DFT results

K<sub>2</sub>In<sub>2</sub>Si<sub>3</sub>GeO<sub>12</sub> [P1]
functional: r2SCAN+D3(BJ)
m<sub>e</sub>*: 0.42 m₀

ordered LaCl<sub>1.5</sub>I<sub>1.5</sub> [P-6]
functional: SG4
m<sub>e</sub>*: 1.45 m₀